First-principles data

According to r2SCAN+rVV10, orthorhombic U$_2$O$_5$ in Cmmm has a shear modulus of 45 GPa and a Young's modulus of 124 GPa.
According to r2SCAN, SrPdSn3 in I4mm has a shear modulus of 20 GPa and a Young's modulus of 54 GPa.
At the r2SCAN level, orthorhombic CoBeSi in Pnma shows a shear modulus of 73 GPa and a Young's modulus of 189 GPa.
At the r2SCAN level, orthorhombic NiPdSi in Pnma (no spin) shows a shear modulus of 65 GPa and a Young's modulus of 177 GPa.
At the r2SCAN+U level, NiCoPt2O6 in R3 shows a shear modulus of 71 GPa and a Young's modulus of 189 GPa.
According to r2SCAN, tetragonal Zr$_6$Co$_2$Cu in I4/mcm (no spin) has a shear modulus of 20.7 GPa and a Young's modulus of 58.8 GPa.
At the r2SCAN level, GdPd6Pt2Bi in Amm2 shows a shear modulus of 50 GPa and a Young's modulus of 135 GPa.
At the r2SCAN level, cubic YCu$_3$Co$_4$O$_{12}$ in Im$\bar{3}$ shows a shear modulus of 134 GPa and a Young's modulus of 343 GPa.
According to r2SCAN+rVV10, monoclinic P$_8$Cl in C2/m has a shear modulus of 16 GPa and a Young's modulus of 41 GPa.
According to r2SCAN, Eu3InO in Pm-3m has a shear modulus of 30 GPa and a Young's modulus of 75 GPa.
At the r2SCAN+rVV10 level, rhombohedral ordered InTe$_{0.5}$S$_{0.5}$ in R3m shows a shear modulus of 13 GPa and a Young's modulus of 33 GPa.
According to r2SCAN+U, monoclinic BeMnO$_3$ in C2/m has a shear modulus of 127 GPa and a Young's modulus of 314 GPa.